Calculated properties

RbTi5Se8 (C2/m), neutral Vac_Se (site 3 of 4), 28-atom simulation cell by HISS → near-Fermi-level density of states (DOS, window half-width ≈ 0.4 eV) 0.127 states/eV per atom
InSnBi (P3m1) by SOGGA11 → near-Fermi-level density of states (DOS, window half-width ≈ 0.4 eV) 0.479 states/eV per atom
Zr4GeP2 (P21/m), neutral H interstitial, 28-atom cell by PBEsol → near-Fermi-level density of states (DOS, window half-width ≈ 0.4 eV) 0.454 states/eV per atom
Pd6CuIn (P4/mmm), Zn substituting for Pd (next to 2 Cu, 2 In and 8 Pd), 1 in 24 by PBEsol → near-Fermi-level density of states (DOS, window half-width ≈ 0.4 eV) 0.794 states/eV per atom
Cs2TcBr4I2 (I4/mmm) by r2SCAN+SOC (remark: doubtful: a missing or small moment may come from starting with too little spin, or none) → near-Fermi-level density of states (DOS, window half-width ≈ 0.4 eV) 0.844 states/eV per atom
NbMnNiGa (F-43m) by TPSS → near-Fermi-level density of states (DOS, window half-width ≈ 0.4 eV) 0.840 states/eV per atom
Sc5GeS5 (C2/m) by r2SCAN+SOC → near-Fermi-level density of states (DOS, window half-width ≈ 0.4 eV) 0.219 states/eV per atom
Mg2ScZn (F-43m) by LDA → near-Fermi-level density of states (DOS, window half-width ≈ 0.4 eV) 0.443 states/eV per atom
Li3Tl (Fm-3m), neutral Vac_Li (next to 8 Li), 32-atom simulation cell by vdW-DF → near-Fermi-level density of states (DOS, window half-width ≈ 0.4 eV) 0.397 states/eV per atom
rock-salt zirconium(III) nitride by LDA (VWN) → near-Fermi-level density of states (DOS, window half-width ≈ 0.4 eV) 0.323 states/eV per atom
BaRu2BP (I4mm), neutral Ru-on-P antisite, 25-atom cell by N12 → near-Fermi-level density of states (DOS, window half-width ≈ 0.4 eV) 0.618 states/eV per atom
Mn5Si3-type Zr5Si3 by BLYP → near-Fermi-level density of states (DOS, window half-width ≈ 0.4 eV) 0.553 states/eV per atom
Y6In2C (Fm-3m) by MS1 → near-Fermi-level density of states (DOS, window half-width ≈ 0.4 eV) 0.673 states/eV per atom
Mg2RhNiSb2 (C2/c), Si_Sb, substitution level 1/8 by PBEsol → near-Fermi-level density of states (DOS, window half-width ≈ 0.4 eV) 0.555 states/eV per atom
CuCoAs (P4/nmm) by HSE06 → near-Fermi-level density of states (DOS, window half-width ≈ 0.4 eV) 0.220 states/eV per atom, spin polarisation near the Fermi level 26.10 %, max. atomic spin moment ms 1.821 Bohr magnetons
cubic titanium(IV) carbide, Ge_C, substitution level 1/27 by HSE06 → near-Fermi-level density of states (DOS, window half-width ≈ 0.4 eV) 0.110 states/eV per atom
Ca2Pt3InAl4 (P-4m2) by MGGAC → near-Fermi-level density of states (DOS, window half-width ≈ 0.4 eV) 0.436 states/eV per atom
Nb2VWC3 (R3m), neutral Nb_i, 28-atom simulation cell by r2SCAN+SOC (remark: doubtful: a label or description may not fit the structure that was computed) → near-Fermi-level density of states (DOS, window half-width ≈ 0.4 eV) 0.429 states/eV per atom
D03 Fe3Ga (Fm-3m), Sc substituting for Fe (next to 8 Fe), 1 in 24 by r2SCAN → near-Fermi-level density of states (DOS, window half-width ≈ 0.4 eV) 0.755 states/eV per atom, spin polarisation near the Fermi level -55.24 %, net spin magnetization integrated over the cell 57.8 Bohr magnetons, max. atomic spin moment ms 2.793 Bohr magnetons
Sr2NiCuSb2 (P-6m2), Al substituting for Ni, 1 in 4 by optPBE-vdW (remark: doubtful) → near-Fermi-level density of states (DOS, window half-width ≈ 0.4 eV) 0.342 states/eV per atom
TaTi2SiC4 (P3m1), Ge_C (next to 3 Si and 1 Ta), substitution level 1/16 by r2SCAN+rVV10 → near-Fermi-level density of states (DOS, window half-width ≈ 0.4 eV) 0.225 states/eV per atom
L12 Pt3Ag (Pm-3m), Zn substituting for Pt, 1 in 24 by BLYP → near-Fermi-level density of states (DOS, window half-width ≈ 0.4 eV) 0.852 states/eV per atom
SrPt2O6 (P-31m) by LAK → near-Fermi-level density of states (DOS, window half-width ≈ 0.4 eV) 0.742 states/eV per atom
Nb6IrNi (Pm-3), Au_Ir, substitution level 1/4 by PBEsol → near-Fermi-level density of states (DOS, window half-width ≈ 0.4 eV) 0.973 states/eV per atom